Calculated properties

formula, symmetry, case, method, remark, result
tetragonal Cu2TiTe4, I-42m, -, r²SCAN+rVV10, -, volume 28.1 Å³/atom
rhombohedral Ge2Te3, R-3m, -, rev-vdW-DF2, -, density 6.44 g/cm³; energy above competing phases 49 meV/atom; states at Fermi level 0.60 per eV per atom
Li2Zr7S9, P-3m1, -, DFT (r2SCAN), -, density 4.89 g/cm³; energy above competing phases 36 meV/atom; cohesive energy 5.64 eV/atom; states at Fermi level 0.31 per eV per atom
trigonal V2CH, P3m1, -, DFT (PBEsol), -, phonon-limited resistivity at 300 K along the best direction 9.97 μΩ cm; ratio of the highest to the lowest resistivity by direction 1.07; phonon-limited resistivity at 77 K by Ziman's formula 0.58 μΩ cm; rise of the phonon-limited resistivity with temperature at 300 K 0.471 % per K; Drude lifetime of the electrons at 300 K 21.3 fs; plasma energy in PBEsol 4.70 eV
monoclinic BiScO4, P2/c, -, DFT (r2SCAN), -, formation energy -2.14 eV/atom
monoclinic CuPdO3, C2/m, -, "r²SCAN+U with the gap of HSE06, with independent particles", -, film's extinction coefficient k at 248 nm 2.30; film's refractive index n at 248 nm 2.46
2H-AgCoO2, -, temperature: 300, r²SCAN+U, -, lattice thermal conductivity in its best direction at 300 K by the Boltzmann equation in r2SCAN+U 99.73 W/(m K); mean lattice thermal conductivity with one isotope of each element at 300 K by the Boltzmann equation in r2SCAN+U 82.83 W/(m K); share of the heat-carrying phonons' scattering that is by four-phonon collisions at 300 K by the Boltzmann equation in r2SCAN+U 9.2 %; free path beyond which half of the heat is carried at 300 K by the Boltzmann equation in r2SCAN+U 101.6 nm; lattice thermal conductivity along a at 300 K by the Boltzmann equation in r2SCAN+U 99.73 W/(m K); lattice thermal conductivity along b at 300 K by the Boltzmann equation in r2SCAN+U 99.73 W/(m K)
Cs4HfSe4, P-43n, -, hybrid DFT (HSE06), -, theoretical least direct gap 3.70 eV
NaInSn3Ge2, P21212, temperature: 300, DFT (r2SCAN), -, lattice thermal conductivity along c at 300 K by the Boltzmann equation in r2SCAN 1.39 W/(m K)
cubic Ga4GeS4, Pa-3, -, HSEsol, -, "electronic permittivity 7.23; lowest optical vibration at Γ 63 cm⁻¹; highest vibration at Γ, with the longitudinal shift 383 cm⁻¹"
monoclinic Bi8WMo2TeO24, P21, -, DFT (r2SCAN), -, shear modulus 51 GPa; Young's modulus 116 GPa
AlNbO3, P-6m2, -, DFT (r2SCAN), -, volume 10.2 Å³/atom
tetragonal Ti3NbC3N, P4/mmm, -, DFT (r2SCAN), -, formation energy -1.16 eV/atom
La4PtGa12, Im-3m, -, r²SCAN with the coupling to phonons, -, Sommerfeld coefficient γ in r2SCAN 15.53 mJ/(mol K²)
Zn2Sb3As, P41, -, hybrid DFT (HSE06), -, theoretical least direct gap 0.80 eV
stannite Ag2CdGeSe4, I-42m, -, DFT (r2SCAN), -, formation energy -0.37 eV/atom
rhombohedral CdSn2GeSe4, R3m, (11-20)-oriented surface, DFT (r2SCAN), -, surface energy 0.28 J/m2
CuBe2GaTe4, I-4, -, DD-r²SCANH with spin-orbit coupling, -, theoretical band gap 1.45 eV
MoZn2, P63/mmc, -, DFT (r2SCAN), -, resistivity at 300 K 45.4 μΩ cm
rhombohedral Sc5Ti3N8, R-3m, -, DFT (r2SCAN), -, magnetic moment 0.00 μB/atom
cubic SnTe, P213, -, DFT (r2SCAN), -, magnetic moment 0.00 μB/atom
rhombohedral LuCuO2, R-3m, temperature: 300, Boltzmann equation in the hybrid HSE06, -, "mean lattice thermal conductivity in HSE06 at 300 K 27.4 W/(m K); lattice thermal conductivity in its worst direction at 300 K by the Boltzmann equation in HSE06 23.66 W/(m K); ratio of the best direction's lattice thermal conductivity to the worst's at 300 K by the Boltzmann equation in HSE06 1.48; mean width of the phonons, as a share of their frequency, at 300 K by the Boltzmann equation in HSE06 1.34 %; share of the lattice thermal conductivity that is tunnelling between modes at 300 K by the Boltzmann equation in HSE06 0.34 %"
(Se4S2)(Se6)2, P-1, -, strained cells' stresses (r²SCAN), -, "longitudinal modulus, as AMSET was given it 16 GPa"
Ca2AgNi2V2O8(AsO4), P21/c, -, r²SCAN+U, the magnetic order is undecided, magnetic moment 0.00 μB/atom